Relaxed structures from a DFT study of atomic N adsorbed on α-quartz SiO2(10-10) with 7.6 vicinal silanols per nm²

They can include metastable forms and reference structures, such as a clean host or a free molecule. Learned potentials proposed many of the starting structures, and made any amorphous part.

A slab (H20NO70Si30, net moment 1 μB), relaxed in r2SCAN+rVV10 with the first 50 atoms held:
121
Lattice="11.1211 0 0 0.9374 11.7659 0 0 0 26" pbc="T T F"
O 2.27 1.44 5
O 9.13 3.794 5
O 4.869 6.147 5
O 11.729 8.5 5
O 7.468 10.853 5
H 1.326 1.627 5.058
H 8.186 3.98 5.058
H 3.925 6.333 5.058
H 10.785 8.686 5.058
H 6.524 11.04 5.058
H 9.507 0.821 5.15
H 5.245 3.174 5.15
H 0.985 5.527 5.15
H 7.845 7.88 5.15
H 3.584 10.234 5.15
O 10.154 1.363 5.607
O 5.894 3.716 5.607
O 1.633 6.069 5.607
O 8.493 8.422 5.607
O 4.232 10.776 5.607
Si 2.844 0.477 6.166
Si 9.704 2.83 6.166
Si 5.443 5.183 6.166
Si 1.182 7.536 6.166
Si 8.042 9.889 6.166
O 4.239 1.069 6.729
O 11.099 3.422 6.729
O 6.838 5.776 6.729
O 2.577 8.129 6.729
O 9.437 10.482 6.729
O 1.736 0.404 7.335
O 8.596 2.757 7.335
O 4.335 5.111 7.335
O 11.195 7.464 7.335
O 6.935 9.817 7.335
O 6.589 1.14 7.897
O 2.328 3.493 7.897
O 9.188 5.846 7.897
O 4.928 8.199 7.897
O 11.788 10.553 7.897
Si 5.005 1.33 8.123
Si 0.744 3.684 8.123
Si 7.604 6.037 8.123
Si 3.343 8.39 8.123
Si 10.203 10.743 8.123
Si 8.002 1.723 8.425
Si 3.741 4.076 8.425
Si 10.601 6.429 8.425
Si 6.34 8.782 8.425
Si 2.079 11.135 8.425
O 9.006 0.483 8.648
O 4.747 2.836 8.645
O 0.486 5.191 8.649
O 7.339 7.54 8.657
O 3.082 9.896 8.651
O 4.423 0.283 9.21
O 11.309 2.642 9.231
O 7.083 4.979 9.214
O 2.795 7.345 9.238
O 9.617 9.694 9.196
O 0.932 0.157 9.814
O 7.827 2.517 9.82
O 3.576 4.868 9.811
O 10.387 7.216 9.813
O 6.136 9.579 9.814
Si 0.487 1.59 10.417
Si 7.661 4.025 10.369
Si 3.244 6.327 10.412
Si 10.011 8.681 10.381
Si 5.754 11.036 10.403
O 9.061 4.596 10.958
O 4.567 6.927 11.13
O 11.316 9.259 11.131
O 7.042 11.656 11.162
O 10.269 1.392 11.303
O 1.682 2.143 11.352
O 8.735 8.562 11.358
O 4.497 10.881 11.401
O 2.046 6.135 11.474
O 6.593 4.054 11.563
O 4.562 2.658 12.042
O 2.546 9.323 12.303
Si 9.615 4.955 12.441
O 9.379 11.542 12.379
Si 6.884 0.177 12.541
O 11.195 4.706 12.46
O 6.851 7.054 12.451
Si 5.259 7.268 12.549
Si 0.972 9.586 12.501
Si 9.859 0.526 12.611
Si 6.022 3.078 12.698
Si 8.312 7.707 12.664
Si 3.973 10.01 12.665
Si 2.299 2.39 12.825
Si 1.552 5.29 12.765
O 9.349 6.486 12.847
N 3.947 1.78 12.935
O 6.896 1.75 12.91
O 5.012 8.809 12.95
O 11.896 11.142 12.882
O 2.438 3.981 13.083
O 8.958 3.967 13.57
O 4.71 6.265 13.716
O 11.573 8.624 13.714
O 7.214 11.04 13.755
O 9.923 1.471 13.927
H 9.499 2.355 13.88
O 1.555 1.571 14.004
H 8.106 4.189 13.975
H 3.791 6.353 14.022
O 8.501 8.609 13.993
H 10.648 8.691 14
H 8.012 9.454 14.047
O 3.954 10.882 14.019
H 6.307 11.215 14.045
H 0.588 1.607 14.146
O 5.994 3.866 14.103
H 5.51 4.718 14.103
O 1.715 6.231 14.071
H 1.269 7.101 14.052
H 3.39 11.669 14.109

A slab (H20NO70Si30, net moment 1 μB), relaxed in r2SCAN+rVV10 with the first 50 atoms held:
121
Lattice="11.1211 0 0 0.9374 11.7659 0 0 0 26" pbc="T T F"
O 2.27 1.44 5
O 9.13 3.794 5
O 4.869 6.147 5
O 11.729 8.5 5
O 7.468 10.853 5
H 1.326 1.627 5.058
H 8.186 3.98 5.058
H 3.925 6.333 5.058
H 10.785 8.686 5.058
H 6.524 11.04 5.058
H 9.507 0.821 5.15
H 5.245 3.174 5.15
H 0.985 5.527 5.15
H 7.845 7.88 5.15
H 3.584 10.234 5.15
O 10.154 1.363 5.607
O 5.894 3.716 5.607
O 1.633 6.069 5.607
O 8.493 8.422 5.607
O 4.232 10.776 5.607
Si 2.844 0.477 6.166
Si 9.704 2.83 6.166
Si 5.443 5.183 6.166
Si 1.182 7.536 6.166
Si 8.042 9.889 6.166
O 4.239 1.069 6.729
O 11.099 3.422 6.729
O 6.838 5.776 6.729
O 2.577 8.129 6.729
O 9.437 10.482 6.729
O 1.736 0.404 7.335
O 8.596 2.757 7.335
O 4.335 5.111 7.335
O 11.195 7.464 7.335
O 6.935 9.817 7.335
O 6.589 1.14 7.897
O 2.328 3.493 7.897
O 9.188 5.846 7.897
O 4.928 8.199 7.897
O 11.788 10.553 7.897
Si 5.005 1.33 8.123
Si 0.744 3.684 8.123
Si 7.604 6.037 8.123
Si 3.343 8.39 8.123
Si 10.203 10.743 8.123
Si 8.002 1.723 8.425
Si 3.741 4.076 8.425
Si 10.601 6.429 8.425
Si 6.34 8.782 8.425
Si 2.079 11.135 8.425
O 4.743 2.836 8.647
O 0.487 5.19 8.649
O 7.344 7.542 8.648
O 9.002 0.482 8.655
O 3.083 9.896 8.652
O 4.463 0.287 9.233
O 11.267 2.631 9.193
O 7.035 4.997 9.229
O 2.811 7.339 9.227
O 9.658 9.692 9.216
O 0.914 0.152 9.81
O 7.789 2.522 9.81
O 3.557 4.862 9.819
O 10.402 7.206 9.819
O 6.193 9.586 9.816
Si 0.475 1.597 10.38
Si 7.484 3.992 10.407
Si 3.308 6.349 10.4
Si 10.117 8.691 10.39
Si 5.839 11.048 10.416
O 4.679 6.925 11.044
O 8.813 4.575 11.113
O 11.484 9.236 11.063
O 1.714 2.169 11.23
O 7.138 11.664 11.175
O 10.287 1.425 11.312
O 8.906 8.615 11.445
O 4.59 10.863 11.419
O 6.299 3.865 11.513
O 2.169 6.285 11.528
O 11.229 4.766 12.053
O 4.026 2.055 12.34
O 6.984 7.033 12.312
Si 9.681 4.939 12.423
O 2.666 9.309 12.38
O 9.494 11.523 12.445
Si 7.001 0.183 12.549
Si 5.397 7.224 12.46
Si 1.085 9.586 12.464
Si 9.975 0.531 12.629
Si 2.438 2.461 12.63
Si 1.502 5.332 12.65
Si 8.416 7.689 12.676
Si 4.113 9.974 12.685
O 0.913 11.152 12.798
O 7.079 1.765 12.905
O 2.405 4.034 12.945
O 9.436 6.462 12.893
O 5.13 8.743 12.932
Si 6.222 3.127 12.954
N 4.608 2.691 13.441
O 4.945 6.152 13.612
O 9.366 3.946 13.676
O 11.599 8.668 13.672
O 1.902 1.527 13.84
O 7.289 11.075 13.763
H 9.827 2.371 13.91
O 10.153 1.441 13.953
O 1.425 6.136 14.041
H 4.05 6.167 13.971
H 1.063 7.043 14.018
O 8.483 8.557 14.037
H 10.68 8.793 13.955
O 4.219 10.878 14.022
H 6.346 11.15 13.983
H 0.952 1.526 14.065
O 6.782 4.088 14.147
H 8.486 4.077 14.091
H 8.029 9.422 14.054
H 3.715 11.715 14.06
H 6.248 4.896 14.251

A slab (H20NO70Si30, net moment 3 μB), relaxed in r2SCAN+rVV10 with the first 50 atoms held:
121
Lattice="11.1211 0 0 0.9374 11.7659 0 0 0 26" pbc="T T F"
O 2.27 1.44 5
O 9.13 3.794 5
O 4.869 6.147 5
O 11.729 8.5 5
O 7.468 10.853 5
H 1.326 1.627 5.058
H 8.186 3.98 5.058
H 3.925 6.333 5.058
H 10.785 8.686 5.058
H 6.524 11.04 5.058
H 9.507 0.821 5.15
H 5.245 3.174 5.15
H 0.985 5.527 5.15
H 7.845 7.88 5.15
H 3.584 10.234 5.15
O 10.154 1.363 5.607
O 5.894 3.716 5.607
O 1.633 6.069 5.607
O 8.493 8.422 5.607
O 4.232 10.776 5.607
Si 2.844 0.477 6.166
Si 9.704 2.83 6.166
Si 5.443 5.183 6.166
Si 1.182 7.536 6.166
Si 8.042 9.889 6.166
O 4.239 1.069 6.729
O 11.099 3.422 6.729
O 6.838 5.776 6.729
O 2.577 8.129 6.729
O 9.437 10.482 6.729
O 1.736 0.404 7.335
O 8.596 2.757 7.335
O 4.335 5.111 7.335
O 11.195 7.464 7.335
O 6.935 9.817 7.335
O 6.589 1.14 7.897
O 2.328 3.493 7.897
O 9.188 5.846 7.897
O 4.928 8.199 7.897
O 11.788 10.553 7.897
Si 5.005 1.33 8.123
Si 0.744 3.684 8.123
Si 7.604 6.037 8.123
Si 3.343 8.39 8.123
Si 10.203 10.743 8.123
Si 8.002 1.723 8.425
Si 3.741 4.076 8.425
Si 10.601 6.429 8.425
Si 6.34 8.782 8.425
Si 2.079 11.135 8.425
O 9.005 0.482 8.652
O 4.744 2.836 8.651
O 0.483 5.189 8.652
O 7.343 7.542 8.652
O 3.082 9.895 8.652
O 4.448 0.283 9.218
O 11.31 2.637 9.219
O 7.047 4.989 9.218
O 2.787 7.342 9.218
O 9.645 9.695 9.217
O 0.943 0.155 9.817
O 7.803 2.508 9.817
O 3.541 4.861 9.817
O 10.4 7.214 9.817
O 6.14 9.568 9.817
Si 0.602 1.623 10.402
Si 7.459 3.976 10.401
Si 3.198 6.329 10.402
Si 10.057 8.682 10.401
Si 5.799 11.036 10.402
O 1.923 2.197 11.144
O 8.777 4.55 11.146
O 4.518 6.902 11.145
O 11.376 9.257 11.143
O 7.12 11.612 11.141
O 10.461 1.499 11.399
O 6.194 3.847 11.395
O 1.935 6.203 11.398
O 8.795 8.557 11.399
O 4.539 10.913 11.403
O 4.272 2.296 12.395
O 11.131 4.646 12.387
O 6.871 7 12.388
O 2.61 9.35 12.379
O 9.473 11.707 12.384
Si 6.949 0.196 12.518
Si 2.685 2.548 12.523
Si 9.545 4.901 12.522
Si 5.284 7.255 12.522
Si 1.024 9.607 12.518
Si 9.988 0.611 12.67
Si 5.727 2.965 12.672
Si 1.463 5.317 12.672
Si 8.324 7.67 12.672
Si 4.061 10.022 12.671
O 6.766 1.75 12.893
O 2.501 4.104 12.895
O 9.363 6.457 12.892
O 5.1 8.809 12.894
O 11.963 11.162 12.892
O 2.124 1.597 13.729
O 8.99 3.95 13.731
O 4.73 6.302 13.73
O 11.591 8.657 13.728
O 7.332 11.006 13.724
H 2.813 0.025 14.019
O 10.116 1.502 14.011
H 1.191 1.662 13.988
H 9.683 2.381 14.016
O 5.869 3.865 14.006
H 8.056 4.013 13.989
H 5.433 4.743 14.011
O 1.592 6.209 14.011
H 3.797 6.364 13.991
H 1.161 7.089 14.015
O 8.455 8.562 14.011
H 10.658 8.721 13.989
H 8.022 9.44 14.017
O 4.176 10.909 14.014
H 6.406 11.086 14.002
N 4.83 1.378 15.588

A slab (H20NO70Si30, net moment 1 μB), relaxed in r2SCAN+rVV10 with the first 50 atoms held:
121
Lattice="11.1211 0 0 0.9374 11.7659 0 0 0 26" pbc="T T F"
O 2.27 1.44 5
O 9.13 3.794 5
O 4.869 6.147 5
O 11.729 8.5 5
O 7.468 10.853 5
H 1.326 1.627 5.058
H 8.186 3.98 5.058
H 3.925 6.333 5.058
H 10.785 8.686 5.058
H 6.524 11.04 5.058
H 9.507 0.821 5.15
H 5.245 3.174 5.15
H 0.985 5.527 5.15
H 7.845 7.88 5.15
H 3.584 10.234 5.15
O 10.154 1.363 5.607
O 5.894 3.716 5.607
O 1.633 6.069 5.607
O 8.493 8.422 5.607
O 4.232 10.776 5.607
Si 2.844 0.477 6.166
Si 9.704 2.83 6.166
Si 5.443 5.183 6.166
Si 1.182 7.536 6.166
Si 8.042 9.889 6.166
O 4.239 1.069 6.729
O 11.099 3.422 6.729
O 6.838 5.776 6.729
O 2.577 8.129 6.729
O 9.437 10.482 6.729
O 1.736 0.404 7.335
O 8.596 2.757 7.335
O 4.335 5.111 7.335
O 11.195 7.464 7.335
O 6.935 9.817 7.335
O 6.589 1.14 7.897
O 2.328 3.493 7.897
O 9.188 5.846 7.897
O 4.928 8.199 7.897
O 11.788 10.553 7.897
Si 5.005 1.33 8.123
Si 0.744 3.684 8.123
Si 7.604 6.037 8.123
Si 3.343 8.39 8.123
Si 10.203 10.743 8.123
Si 8.002 1.723 8.425
Si 3.741 4.076 8.425
Si 10.601 6.429 8.425
Si 6.34 8.782 8.425
Si 2.079 11.135 8.425
O 9.006 0.483 8.651
O 4.743 2.836 8.651
O 0.482 5.189 8.653
O 7.344 7.542 8.654
O 3.084 9.895 8.651
O 4.471 0.281 9.225
O 11.316 2.639 9.225
O 7.059 4.992 9.219
O 2.761 7.337 9.199
O 9.644 9.698 9.227
O 0.946 0.154 9.816
O 7.795 2.51 9.815
O 3.528 4.859 9.814
O 10.382 7.214 9.819
O 6.154 9.566 9.82
Si 0.618 1.623 10.404
Si 7.454 3.975 10.402
Si 3.168 6.326 10.385
Si 10.09 8.692 10.406
Si 5.852 11.044 10.408
O 1.951 2.187 11.132
O 4.485 6.915 11.114
O 11.431 9.263 11.098
O 7.19 11.597 11.128
O 8.775 4.523 11.167
O 10.488 1.501 11.416
O 6.167 3.893 11.371
O 1.912 6.192 11.386
O 4.61 10.951 11.43
O 8.872 8.578 11.477
O 6.854 6.944 12.265
O 2.677 9.354 12.283
O 4.303 2.282 12.397
O 11.143 4.63 12.41
O 9.509 11.707 12.418
Si 6.983 0.223 12.522
Si 2.713 2.533 12.514
Si 9.555 4.859 12.539
Si 5.275 7.243 12.475
Si 1.094 9.589 12.477
Si 5.75 2.978 12.644
Si 8.288 7.588 12.602
Si 10.033 0.59 12.681
Si 1.48 5.303 12.673
Si 4.109 10.018 12.654
O 6.847 1.81 12.789
O 2.525 4.092 12.874
O 9.346 6.421 12.904
O 5.142 8.796 12.862
O 0.891 11.14 12.87
O 2.152 1.585 13.721
O 4.749 6.291 13.694
O 11.705 8.617 13.67
O 9.015 3.916 13.758
O 7.329 11.153 13.771
O 10.195 1.471 14.03
H 1.215 1.642 13.97
H 9.754 2.344 14.047
O 5.9 3.854 13.995
H 8.071 3.937 13.985
H 5.462 4.729 14.008
O 1.633 6.199 14.005
H 3.819 6.35 13.968
H 1.23 7.099 13.982
O 8.053 8.439 14.014
H 10.778 8.758 14.016
O 4.173 10.87 14.022
H 6.381 11.138 13.961
H 3.756 11.756 14.019
N 9.159 9.039 14.517
H 8.779 9.684 15.214

A slab (H20NO70Si30, net moment 3 μB), relaxed in r2SCAN+rVV10 with the first 50 atoms held:
121
Lattice="11.1211 0 0 0.9374 11.7659 0 0 0 26" pbc="T T F"
O 2.27 1.44 5
O 9.13 3.794 5
O 4.869 6.147 5
O 11.729 8.5 5
O 7.468 10.853 5
H 1.326 1.627 5.058
H 8.186 3.98 5.058
H 3.925 6.333 5.058
H 10.785 8.686 5.058
H 6.524 11.04 5.058
H 9.507 0.821 5.15
H 5.245 3.174 5.15
H 0.985 5.527 5.15
H 7.845 7.88 5.15
H 3.584 10.234 5.15
O 10.154 1.363 5.607
O 5.894 3.716 5.607
O 1.633 6.069 5.607
O 8.493 8.422 5.607
O 4.232 10.776 5.607
Si 2.844 0.477 6.166
Si 9.704 2.83 6.166
Si 5.443 5.183 6.166
Si 1.182 7.536 6.166
Si 8.042 9.889 6.166
O 4.239 1.069 6.729
O 11.099 3.422 6.729
O 6.838 5.776 6.729
O 2.577 8.129 6.729
O 9.437 10.482 6.729
O 1.736 0.404 7.335
O 8.596 2.757 7.335
O 4.335 5.111 7.335
O 11.195 7.464 7.335
O 6.935 9.817 7.335
O 6.589 1.14 7.897
O 2.328 3.493 7.897
O 9.188 5.846 7.897
O 4.928 8.199 7.897
O 11.788 10.553 7.897
Si 5.005 1.33 8.123
Si 0.744 3.684 8.123
Si 7.604 6.037 8.123
Si 3.343 8.39 8.123
Si 10.203 10.743 8.123
Si 8.002 1.723 8.425
Si 3.741 4.076 8.425
Si 10.601 6.429 8.425
Si 6.34 8.782 8.425
Si 2.079 11.135 8.425
O 9.004 0.482 8.652
O 4.744 2.835 8.652
O 0.483 5.189 8.651
O 7.344 7.542 8.652
O 3.083 9.895 8.652
O 4.45 0.283 9.219
O 11.309 2.637 9.219
O 7.046 4.989 9.217
O 2.787 7.343 9.219
O 9.649 9.696 9.219
O 0.942 0.155 9.817
O 7.801 2.508 9.817
O 3.541 4.862 9.817
O 10.403 7.215 9.817
O 6.141 9.567 9.817
Si 0.599 1.623 10.402
Si 7.458 3.976 10.401
Si 3.2 6.33 10.403
Si 10.063 8.683 10.402
Si 5.799 11.035 10.402
O 1.92 2.195 11.146
O 8.778 4.551 11.142
O 4.522 6.904 11.142
O 11.384 9.255 11.145
O 7.119 11.607 11.146
O 10.457 1.496 11.398
O 6.197 3.85 11.399
O 1.94 6.206 11.403
O 8.801 8.558 11.4
O 4.535 10.907 11.396
O 4.273 2.293 12.389
O 11.133 4.643 12.379
O 6.875 6.999 12.383
O 2.613 9.354 12.394
O 9.472 11.705 12.39
Si 6.948 0.193 12.523
Si 2.686 2.547 12.522
Si 9.547 4.899 12.518
Si 5.289 7.254 12.519
Si 1.026 9.608 12.523
Si 9.988 0.61 12.672
Si 5.726 2.962 12.672
Si 1.463 5.315 12.671
Si 8.328 7.669 12.671
Si 4.067 10.023 12.672
O 6.764 1.748 12.893
O 2.502 4.102 12.893
O 9.366 6.455 12.892
O 5.105 8.809 12.893
O 11.964 11.163 12.893
O 2.132 1.596 13.732
O 8.993 3.948 13.727
O 4.736 6.299 13.725
O 11.587 8.658 13.731
O 7.329 11.008 13.732
H 2.833 0.033 14.014
O 10.12 1.503 14.011
H 1.199 1.659 13.992
H 9.687 2.382 14.016
O 5.858 3.852 14.012
H 8.061 4.013 13.989
H 5.426 4.731 14.018
O 1.579 6.2 14.015
H 3.81 6.38 14.003
H 1.154 7.082 14.02
O 8.455 8.559 14.012
H 10.653 8.722 13.988
H 8.023 9.438 14.018
O 4.207 10.921 14.007
H 6.396 11.072 13.991
N 3.164 8.434 15.596
